When BaCa5O2Si2 (Imm2) is calculated with DFT (PBEsol), the G_Hill is 29.52 GPa, the Hill-averaged Young's modulus is 75.63 GPa, the highest zone-center phonon frequency of the computed cell is 396.9 cm⁻¹, the mixing enthalpy with respect to Imma Ca3SiO and Imma Ba3SiO is 57.91 meV/atom, the Poisson's ratio from the Hill-averaged bulk and shear moduli is 0.281 and the longitudinal sound speed in the polycrystalline material is 5.489 km/s.

When RbNaO (rubidium sodium oxide) (R-3m) is calculated with PET-OMat-S (machine-learned potential), the G_Hill is 8.03 GPa, the Hill-averaged Young's modulus is 20.58 GPa, the single-crystal elastic constant C11 is 38.51 GPa, the single-crystal elastic constant C12 is 9.93 GPa, the single-crystal elastic constant C13 is 8.90 GPa and the single-crystal elastic constant C33 is 18.28 GPa.

When Pd3Al2 intermetallic (I4/mmm) is calculated with PET-OMAD-S (machine-learned potential), the G_Hill is 35.61 GPa, the Hill-averaged Young's modulus is 99.42 GPa, the single-crystal elastic constant C11 is 168.8 GPa, the single-crystal elastic constant C12 is 160.4 GPa, the single-crystal elastic constant C13 is 141.5 GPa and the single-crystal elastic constant C33 is 214.9 GPa.

We ran PET-MAD-S 1.6 (machine-learned potential) on Mg4LaAl3 (P4/mmm) and found that its G_Hill is 26.53 GPa, its Hill-averaged Young's modulus is 67.60 GPa, its single-crystal elastic constant C11 is 78.27 GPa, its single-crystal elastic constant C12 is 34.38 GPa, its single-crystal elastic constant C13 is 37.11 GPa and its single-crystal elastic constant C33 is 75.20 GPa.

When Hf3O8Si (P-43m) is calculated with PET-OMAD-S (machine-learned potential), the G_Hill is 103.4 GPa, the Hill-averaged Young's modulus is 271.8 GPa, the single-crystal elastic constant C11 is 404.4 GPa, the single-crystal elastic constant C12 is 164.2 GPa, the single-crystal elastic constant C44 is 93.52 GPa and the Poisson's ratio from the Hill-averaged bulk and shear moduli is 0.315.

We ran PET-OMat-S (machine-learned potential) on Mg8Cu2AlZn intermetallic (P422) and found that its G_Hill is 16.73 GPa, its Hill-averaged Young's modulus is 45.11 GPa, its highest zone-center phonon frequency of the computed cell is 293.9 cm⁻¹, its mixing enthalpy with respect to I422 Mg4CuZn and I422 Mg4CuAl is 0.200 meV/atom and its Poisson's ratio from the Hill-averaged bulk and shear moduli is 0.348.

When Hf3Sb (hafnium antimonide) (Pm-3n) is calculated with PET-MAD-S 1.6 (machine-learned potential), the G_Hill is 53.21 GPa, the Hill-averaged Young's modulus is 138.4 GPa, the single-crystal elastic constant C11 is 224.8 GPa, the single-crystal elastic constant C12 is 60.96 GPa, the single-crystal elastic constant C44 is 39.58 GPa and the Poisson's ratio from the Hill-averaged bulk and shear moduli is 0.300.

When Cd3HgSeTe3 (P3m1) is calculated with PET-OMat-S (machine-learned potential), the G_Hill is 13.69 GPa, the Hill-averaged Young's modulus is 36.40 GPa, the single-crystal elastic constant C11 is 55.55 GPa, the single-crystal elastic constant C12 is 29.54 GPa, the single-crystal elastic constant C13 is 21.91 GPa and the single-crystal elastic constant C33 is 62.23 GPa.

We ran PET-OMat-S (machine-learned potential) on Cd2Hg2ZnTe5 (R3m) and found that its G_Hill is 14.81 GPa, its Hill-averaged Young's modulus is 38.85 GPa, its single-crystal elastic constant C11 is 56.94 GPa, its single-crystal elastic constant C12 is 23.73 GPa, its single-crystal elastic constant C13 is 20.85 GPa and its single-crystal elastic constant C33 is 64.28 GPa.

When Cs2AuBr (cesium gold bromide) (Fm-3m) is calculated with PET-MAD-S 1.6 (machine-learned potential), the G_Hill is 8.25 GPa, the Hill-averaged Young's modulus is 20.63 GPa, the single-crystal elastic constant C11 is 26.44 GPa, the single-crystal elastic constant C12 is 7.44 GPa, the single-crystal elastic constant C44 is 7.51 GPa and the Poisson's ratio from the Hill-averaged bulk and shear moduli is 0.250.

When Se3TeZn4 (I-42m) is calculated with Stillinger-Weber (force field), the G_Hill is 32.97 GPa, the Hill-averaged Young's modulus is 85.84 GPa, the single-crystal elastic constant C11 is 106.7 GPa, the single-crystal elastic constant C12 is 54.94 GPa, the single-crystal elastic constant C13 is 55.07 GPa and the single-crystal elastic constant C33 is 106.1 GPa.

We ran DFT (PBEsol) on CsHgBrCl2 (P21/m) and found that its G_Hill is 2.72 GPa, its Hill-averaged Young's modulus is 7.40 GPa, its highest zone-center phonon frequency of the computed cell is 262.9 cm⁻¹, its Poisson's ratio from the Hill-averaged bulk and shear moduli is 0.358, its longitudinal sound speed in the polycrystalline material is 1.758 km/s and its polycrystalline transverse sound velocity is 0.826 km/s.

When BeHg3S2Te2 (R3m) is calculated with DFT (PBEsol), the G_Hill is 16.18 GPa, the Hill-averaged Young's modulus is 44.04 GPa, the single-crystal elastic constant C11 is 74.96 GPa, the single-crystal elastic constant C12 is 37.06 GPa, the single-crystal elastic constant C13 is 38.03 GPa and the single-crystal elastic constant C33 is 101.9 GPa.

When HfNi6Al intermetallic (P-6m2) is calculated with MACE-MPA-0 (machine-learned potential), the G_Hill is 62.66 GPa, the Hill-averaged Young's modulus is 167.0 GPa, the single-crystal elastic constant C11 is 257.4 GPa, the single-crystal elastic constant C12 is 137.3 GPa, the single-crystal elastic constant C13 is 105.0 GPa and the single-crystal elastic constant C33 is 290.5 GPa.

We ran PET-OMat-S (machine-learned potential) on ScTiSi (scandium titanium silicide) (P4/nmm) and found that its G_Hill is 49.91 GPa, its Hill-averaged Young's modulus is 127.8 GPa, its single-crystal elastic constant C11 is 138.9 GPa, its single-crystal elastic constant C12 is 88.14 GPa, its single-crystal elastic constant C13 is 54.15 GPa and its single-crystal elastic constant C33 is 204.6 GPa.

We ran PET-MAD-S 1.6 (machine-learned potential) on CsBrF2 (R-3m) and found that its G_Hill is 9.36 GPa, its Hill-averaged Young's modulus is 24.06 GPa, its single-crystal elastic constant C11 is 24.43 GPa, its single-crystal elastic constant C12 is 11.20 GPa, its single-crystal elastic constant C13 is 12.28 GPa and its single-crystal elastic constant C33 is 59.84 GPa.

When CuGaSn intermetallic (Fmmm) is calculated with PET-OMat-S (machine-learned potential), the G_Hill is 22.27 GPa, the Hill-averaged Young's modulus is 60.57 GPa, the Poisson's ratio from the Hill-averaged bulk and shear moduli is 0.360, the longitudinal sound speed in the polycrystalline material is 3.669 km/s, the polycrystalline transverse sound velocity is 1.717 km/s and the Debye temperature ΘD from the average sound velocity is 217.8 K.

When Pb7SSe5Te (R3m) is calculated with DFT (PBEsol), the G_Hill is 29.84 GPa, the Hill-averaged Young's modulus is 75.41 GPa, the single-crystal elastic constant C11 is 91.35 GPa, the single-crystal elastic constant C12 is 26.98 GPa and the single-crystal elastic constant C13 is 41.53 GPa.

When Be2SrAs2 (beryllium strontium arsenide) (P-3m1) is calculated with PET-MAD-S 1.6 (machine-learned potential), the G_Hill is 42.11 GPa, the Hill-averaged Young's modulus is 104.0 GPa, the single-crystal elastic constant C11 is 131.7 GPa, the single-crystal elastic constant C12 is 21.52 GPa, the single-crystal elastic constant C13 is 36.77 GPa and the single-crystal elastic constant C33 is 136.5 GPa.

We ran PET-OMat-S (machine-learned potential) on RbNaTe (rubidium sodium telluride) (P4/nmm) and found that its G_Hill is 8.35 GPa, its Hill-averaged Young's modulus is 21.19 GPa, its single-crystal elastic constant C11 is 28.87 GPa, its single-crystal elastic constant C12 is 5.92 GPa, its single-crystal elastic constant C13 is 10.99 GPa and its single-crystal elastic constant C33 is 23.82 GPa.

When Cs2TlInBr4 (cesium thallium indium bromide) (P2/m) is calculated with MACE-MPA-0 (machine-learned potential), the G_Hill is 5.81 GPa, the Hill-averaged Young's modulus is 15.24 GPa, the Poisson's ratio from the Hill-averaged bulk and shear moduli is 0.311, the longitudinal sound speed in the polycrystalline material is 2.222 km/s, the polycrystalline transverse sound velocity is 1.164 km/s and the Debye temperature ΘD from the average sound velocity is 110.0 K.

When Sr2HfTe4 (Pbam) is calculated with DFT (PBEsol), the G_Hill is 18.64 GPa, the Hill-averaged Young's modulus is 47.83 GPa, the Poisson's ratio from the Hill-averaged bulk and shear moduli is 0.283, the longitudinal sound speed in the polycrystalline material is 3.179 km/s and the polycrystalline transverse sound velocity is 1.748 km/s.

When Pb7CdTe8 (lead cadmium telluride) (Pmmm) is calculated with PET-OMAD-S (machine-learned potential), the G_Hill is 19.06 GPa, the Hill-averaged Young's modulus is 49.65 GPa, the Poisson's ratio from the Hill-averaged bulk and shear moduli is 0.302, the longitudinal sound speed in the polycrystalline material is 2.861 km/s, the polycrystalline transverse sound velocity is 1.523 km/s and the Debye temperature ΘD from the average sound velocity is 158.5 K.

When HfScAu8Zn2 intermetallic (P-1) is calculated with PET-OMat-S (machine-learned potential), the G_Hill is 31.65 GPa, the Hill-averaged Young's modulus is 87.25 GPa, the highest zone-center phonon frequency of the computed cell is 219.9 cm⁻¹, the mixing enthalpy with respect to C2/m HfAu4Zn and C2/m ScAu4Zn is -0.801 meV/atom, the Poisson's ratio from the Hill-averaged bulk and shear moduli is 0.379 and the longitudinal sound speed in the polycrystalline material is 3.293 km/s.

We ran SevenNet-0 (machine-learned potential) on Cu3SbTe3S (R3m) and found that its G_Hill is 4.58 GPa, its Hill-averaged Young's modulus is 13.27 GPa, its highest zone-center phonon frequency of the computed cell is 266.0 cm⁻¹, its mixing enthalpy with respect to P-43m Cu3SbS4 and P-43m Cu3SbTe4 is 8.688 meV/atom, its Poisson's ratio from the Hill-averaged bulk and shear moduli is 0.448 and its longitudinal sound speed in the polycrystalline material is 2.918 km/s.

When Ti2Ta5Nb intermetallic (I4/mmm) is calculated with PET-OMAD-S (machine-learned potential), the G_Hill is 23.67 GPa, the Hill-averaged Young's modulus is 67.52 GPa, the single-crystal elastic constant C11 is 175.4 GPa, the single-crystal elastic constant C12 is 142.7 GPa, the single-crystal elastic constant C13 is 139.5 GPa and the single-crystal elastic constant C33 is 179.4 GPa.

When CdHg5S2Te4 (P3m1) is calculated with DFT (PBEsol), the G_Hill is 13.73 GPa, the Hill-averaged Young's modulus is 37.39 GPa, the single-crystal elastic constant C11 is 67.28 GPa, the single-crystal elastic constant C12 is 34.62 GPa, the single-crystal elastic constant C13 is 31.15 GPa and the single-crystal elastic constant C33 is 75.70 GPa.

When Y3InN (yttrium indium nitride) (Pm-3m) is calculated with MACE-MPA-0 (machine-learned potential), the G_Hill is 58.07 GPa, the Hill-averaged Young's modulus is 141.6 GPa, the single-crystal elastic constant C11 is 150.2 GPa, the single-crystal elastic constant C12 is 50.77 GPa, the single-crystal elastic constant C44 is 64.40 GPa and the Poisson's ratio from the Hill-averaged bulk and shear moduli is 0.219.

When Cu2PbSSeTe (P21) is calculated with PET-MAD-S 1.6 (machine-learned potential), the G_Hill is 7.97 GPa, the Hill-averaged Young's modulus is 22.78 GPa, the Poisson's ratio from the Hill-averaged bulk and shear moduli is 0.429, the longitudinal sound speed in the polycrystalline material is 3.185 km/s, the polycrystalline transverse sound velocity is 1.126 km/s and the Debye temperature ΘD from the average sound velocity is 129.9 K.

When Lu3Sc3TaO12 (lutetium scandium tantalum oxide) (R3) is calculated with MACE-MPA-0 (machine-learned potential), the G_Hill is 68.95 GPa, the Hill-averaged Young's modulus is 180.1 GPa, the highest zone-center phonon frequency of the computed cell is 738.2 cm⁻¹, the mixing enthalpy with respect to R-3 Sc6TaO12 and R-3 Lu6TaO12 is 1.438 meV/atom, the Poisson's ratio from the Hill-averaged bulk and shear moduli is 0.306 and the longitudinal sound speed in the polycrystalline material is 5.807 km/s.

We ran PET-OMat-S (machine-learned potential) on MgTaRh2 intermetallic (P4/mmm) and found that its G_Hill is 53.30 GPa, its Hill-averaged Young's modulus is 140.1 GPa, its single-crystal elastic constant C11 is 194.1 GPa, its single-crystal elastic constant C12 is 103.7 GPa, its single-crystal elastic constant C13 is 98.20 GPa and its single-crystal elastic constant C33 is 154.5 GPa.

When GdSnO (gadolinium tin oxide) (P4/nmm) is calculated with MACE-MPA-0 (machine-learned potential), the G_Hill is 29.36 GPa, the Hill-averaged Young's modulus is 77.74 GPa, the single-crystal elastic constant C11 is 113.7 GPa, the single-crystal elastic constant C12 is 54.77 GPa, the single-crystal elastic constant C13 is 48.13 GPa and the single-crystal elastic constant C33 is 133.3 GPa.